Simulation summary

1. excess Cs atom in non-crystalline La2O3, charge state q = +1, arithmetic mean over cells: DFT (r2SCAN) (remark: a learned potential made the glass; a saddle is unconfirmed) Cs Bader charge, transition-state configuration of migration 0.77 e, total magnetic moment at the transition state of migration 0.0 Bohr magnetons, distance from Cs to its nearest atom at the transition state of migration 2.57 Å, host strain energy at the saddle point of the hop 2.66 eV